DFT results

Ta₄HfAs₅ (I4₁); r²SCAN+rVV10; net spin moment 0.00 Bohr magnetons per atom
Mn₃CuTe₄ (P4̄3m); DFT-r2SCAN; ρ_calc 5.16 g/cc; formation energy ΔEcp relative to the most competing phases 55 meV/atom; E_coh per atom 3.26 eV atom⁻¹; D(EF) 0.30 per eV per atom
germanium disulfide (P2₁/c); HSE06+D3; calculated minimum direct band gap 3.59 eV; ρ_calc 3.26 g/cc [lab value: GeS2 (phase not stated): density = 2.9 g/cm³]
Tl2Ag2TeS (P21/m), carriers: holes, per-atom: 0.1; DFT-r2SCAN; SC transition temperature (r2SCAN, hole-doped, 0.1 h⁺/atom) 1.7 K; r2SCAN superconducting transition temperature from anisotropic theory with 0.1 holes per atom 1.7 K; r2SCAN λep at a hole doping of 0.1 h⁺/atom 0.68; logarithmic average phonon frequency ω_log at 0.1 holes per atom in r2SCAN 4.9 meV
hP6-tungsten diboride, (112̄0) surface; DFT-r2SCAN; WF 4.34 eV
CO₂B₂F₆ (P1̄); DFT-HSE06; calculated minimum direct band gap 9.48 eV
NaK₂₀Ge₅O₄ (F4̄3m); DFT-r2SCAN; ΔEf -0.49 eV atom⁻¹
Hf₂Ni₃LaCsTe₆ (P31m); DFT-HSE06; calculated minimum direct band gap 1.86 eV; calculated band gap including spin-orbit coupling 1.17 eV
Sn₆Tl₆ZnCs₆ (R3̄), (0001) surface; DFT-PBEsol (remark: perhaps lowered by a distortion); surface formation energy 0.14 J/m^2
Mn₂CuTe₃ (Imm2); DFT-r2SCAN; B0 47 GPa
PtRb₂ (Pn3̄m); r²SCAN+rVV10; atomic volume 57.8 Å^3/atom
calcium nitride (C2/m), temperature: 300; DFT-r2SCAN; maximum directional lattice thermal conductivity at 300 K from the Boltzmann transport equation with r2SCAN 3.57 W/(m·K); Tr(κL)/3 of the isotopically pure material at 300 K (BTE, r2SCAN functional) 2.98 W/(m·K); four-phonon (4ph) share of scattering among the phonons responsible for heat transport at 300 K from the Peierls–Boltzmann equation in r2SCAN 14.2 %; phonon mean-free-path at a normalised accumulated thermal conductivity of 0.5 at 300 K (Peierls–Boltzmann equation, r²SCAN) 6.2 nm; a-axis lattice thermal conductivity at 300 K (r2SCAN, phonon BTE) 3.00 W/(m·K); lattice thermal conductivity along the b axis at 300 K (BTE, r2SCAN) 3.57 W/(m·K)
GaN (P6cc); DFT-r2SCAN; ρ_calc 4.94 g/cc; E_coh per atom 4.26 eV atom⁻¹ [lab value: GaN (wurtzite, P63mc): cohesive energy = 203 kcal/mol; GaN (zincblende, wurtzite): density = 6.1 g/cm³ (300 K)]
Ta₃HfCu₂AgO₁₁ (C2/c); r²SCAN+U; ρ_calc 8.60 g/cc
CdCu₂SiS₄ (Pmc2₁); r²SCAN's bands fitted to HSE06's (with spin-orbit coupling); signed HSE06+SOC energy gap of the underlying bands (negative = overlap) 2.32 eV
PdTl₂As₄Se₆S₂ (Cm); DFT-HSE06; calculated minimum direct band gap 1.82 eV; calculated band gap including spin-orbit coupling 1.61 eV